First-principles data

Q: What does HISS give for F on O's site in amorphous InGaZnO4 of low density (5.53 g/cm³) (at an O site originally bonded to Zn at 1.96 Å, In at 2.05 Å, In at 2.07 Å) (remark: a learned potential made the glass; not checked against measurements; one site in one model)?
A: The Fermi level, counted upwards from the conduction band minimum, at which the ion takes two electrons and parts into a neutral O vacancy and a distant ion (charge +1) is -0.04 eV.